First-principles data

N at the O site near the Al₀.₂₅Ga₀.₇₅N(0001) interface with Al₂O₃ on top, 2.8 Å into the amorphous Al2O3 from interface 1, the Ga face, (0001), of Al0.25Ga0.75N against Al2O3, at a site bonded to 4 Al, Fermi level at the VBM of Al0.25Ga0.75N, against N2 molecules and O2 molecules by r²SCAN (remark: one site in one model; not checked against measurements) → formation energy (charge +3) 4.04 eV, formation energy (charge +2) 3.96 eV, formation energy (charge 0) 5.62 eV, formation energy (charge -1) 5.98 eV
HfO₂ (Pca2₁, #29), N_{O}–Mg_{Hf}, charge +2, spin 1/2, on the O site with 3 Hf at a mean 2.10 Å, about C1 symmetry, nucleus: N with 2 O at 1.34 to 1.36 Å, 1 Mg at 2.29 Å and 1 Hf at 2.31 Å, part of the defect and with the most spin by PBEsol on HSE06 geometries (remark: the electron may be partly the host's own) → isotropic ¹⁴N hyperfine coupling a 19.2 MHz, axial ¹⁴N hyperfine coupling b (A∥ = a + 2b) 31.8 MHz, quadrupole coupling eQVzz/h of ¹⁴N 4.59 MHz, net spin on the atom (in its Voronoi cell) 0.530 electrons
NiSi (Pnma, #62), one Br atom captured by the Si monovacancy, Br next to 6 Ni and 2 Si, including the vacancy's formation, Br taken from Br2 gas, removed Si referred to the pure element by r2SCAN+rVV10 on rescaled r2SCAN geometries (remark: not checked against measurements) → solution energy (without zero-point energy) 3.06 eV, solution energy (with zero-point energy from r2SCAN) 3.08 eV
t-phase Hf₀.₅Zr₀.₅O₂ (space group P42/nmc) with 12.5 cation% La and 6.25 cation% W, stress-free, one quasi-random Hf13Zr13La4W2O64 cell by DFT-LDA (remark: the same calculation in r2SCAN+rVV10 missed its lab check; the tetragonal cell is distorted, and is tetragonal only on average) → energy relative to the polar Pca21 phase -34.4 meV per formula unit
ordered Mg₀.₂₅Zn₀.₇₅Se (P4̄3m, #215), C_{Mg}, an ordered alloy, with the pure elements as reservoirs by HSE (remark: not checked against measurements) → formation energy with Fermi level in mid gap 7.66 eV, most stable charge with Fermi level in mid gap 1 e, formation energy with Fermi level at valence band top (charge +2) 5.28 eV, formation energy with Fermi level at valence band top (charge +1) 6.33 eV, formation energy with Fermi level at valence band top (charge -1) 9.53 eV, formation energy with Fermi level at valence band top (charge -2) 11.88 eV
amorphous In-Zn mixed oxide with a molar In-to-Zn ratio of 2:1, In atom (bonded to 6 O; 3.46 Å from the defect) at an O vacancy (charge +2; the missing O was bonded to 3 In; nearest metals In at 2.4 Å, In at 2.5 Å, Zn at 2.8 Å, In at 3.2 Å and In at 3.4 Å) by HSE06 on r2SCAN geometries (remark: such values missed their lab check, which had only other elements; a learned potential made the glass) → quadrupole coupling C_Q of ¹¹⁵In -155 MHz
shorted thin-film capacitor of wurtzite-structured Al₀.₆₇Sc₀.₃₃N(0001) with Ti-terminated TiN(111) as top and bottom electrodes, 8 cation planes thick, ordered alloy with zigzag chains of the rarer cation, rock-salt TiN strained to fit the film, abrupt single-domain model, with Al in place of all the outermost cations at its top interface, polarized toward the top interface by r2SCAN+rVV10 (remark: the same calculation in HSE06 missed its lab check; the electrode is strained by up to 5.6%) → electron barrier (interface that the polarization points away from) 0.60 eV, electron barrier (interface that the polarization points toward) 1.71 eV, hole barrier (interface that the polarization points away from) 2.73 eV, hole barrier (interface that the polarization points toward) 1.62 eV
amorphous Ga-Zn oxide (Ga:Zn = 1:1), O atom (bonded to 2 Ga and 1 Zn at 1.84 to 1.97 Å) (the higher in coupling of 2 such), defect-free, quenched sample 5 by HSE06 on r2SCAN geometries (remark: such values missed their lab check; a learned potential made the glass) → quadrupole coupling C_Q of ¹⁷O 5.09 MHz
zinc-blende Si₀.₅Ge₀.₅, Cr_{Si}, an ordered alloy, charge 0, spin 1, about Td symmetry, nucleus: Si with 4 Ge at 2.40 Å, 5.53 Å from the atom with the most spin, mean of 6 alike by r2SCAN on HSE06 geometries (remark: may be spin-contaminated; the isotropic part lacks core polarization) → isotropic ²⁹Si hyperfine coupling a -0.29 MHz, axial ²⁹Si hyperfine coupling b (A∥ = a + 2b) -0.16 MHz
reaction ZrCp2Cl2* → ZrCp2Cl* + Cl* on Si-terminated ZrSi2(021) (axes c < a < b) by optB88-vdW//rev-vdW-DF2 (remark: this method puts whole depositions too far uphill) → reaction energy (each species adsorbed separately) -0.28 eV
2H-MoS₂, Hᵢ, net spin 1 μB at charge 0 and 0 μB at charge -1 by DD-r2SCAN → mass-weighted displacement ΔQ between the charge states (0/-1) 1.18 amu^½ Å, largest displacement of an atom between the charge states (0/-1) 0.21 Å
β-Si3N4(0001) with 6.0 NH2 and 6.0 NH per nm², band of the antisymmetric C-H stretch of CH2 bonded to C and N (mixed with the C-H stretch of CH3 bonded to N; one mode per cell) at the reacting site before the step N-Hf(NH2)(NEtMe)2* + NH3 → N-Hf(NH2)2(NEtMe)* + HNEtMe (earlier: Hf(NEtMe)4 binds at N-H and loses NEtMe as HNEtMe, then NH3 replaces the grafted group's NEtMe with NH2, releasing HNEtMe), 1.5 nm² cell by r2SCAN+rVV10 (remark: such values missed their lab check in r2SCAN+rVV10) → harmonic wavenumber 2899 cm-1, anharmonic wavenumber (Morse estimate) 2761 cm-1, harmonic wavenumber with D in place of H 2149 cm-1